- Hf diffusion along the coincidence interface of Ir(111) with Ti-terminated TiN(111), matched at 16:13 surface cells, rotated by 13.9°, TiN strained by 0.8% and 0.8%: DFT-r2SCAN (remark: this method missed its lab check; an idealized interface; metastable, as the host can rebuild around the defect) migration energy of the Hf–vacancy pair on Ir sites along [1̄01] 2.72 eV, migration energy of the Hf–vacancy pair on Ir sites along [12̄1] 2.72 eV